dicobalt hexacarbonyl tert-butylacetylene adsorbed on amorphous HfO2 with 6.7 OH per nm², coverage 0.42 per nm², intact by r2SCAN+rVV10 (remark: one small patch, and a learned potential made the glass) → shortest adsorbate–surface O–Hf distance 2.71 Å, minimum H-bond length, surface O-H···O (H···acceptor distance) 2.16 Å, largest change in Co–C bond distance upon adsorption -0.014 Å, largest change in Co-Co bond length on adsorption 0.012 Å
wurtzite gallium nitride, B incorporated on the N sublattice by r2SCAN with HSE06 band edges (remark: such peaks were too low in GaN) → luminescence peak if a centre of charge -1 captures a hole radiatively 1.28 eV
rock-salt MgO with 4 Be for Mg in 16 formula units, one quasi-random cell, (001) film clamped to the lattice of VN, space group P1, pseudocubic axes a ≤ b, single domain at 0 K and fixed strain by PBEsol (remark: not checked against measurements; r2SCAN+rVV10 misses the rise in permittivity seen in real (Be,Mg)O films) → out-of-plane εr between E = −1 and +1 MV/cm 13.3, P(1 MV/cm) − P(0) along the film normal 1.09 μC/cm2, energy density ∫E dP on charging to 1 MV/cm along the surface normal 0.54 J/cm³
calcium- and titanium-codoped wurtzite AlN, with 8.33% and 8.33% of cation sites occupied, respectively, (0001) film, equibiaxial strain +1%, one SQS realization (Al40Ca4Ti4N48), single polarization domain by r2SCAN+rVV10 (remark: not checked against measurements) → e33 1.91 C m⁻², e31 -0.50 C m⁻², e15 -0.25 C m⁻², thin-film piezoelectric stress constant e31,f (clamped) -1.31 C m⁻²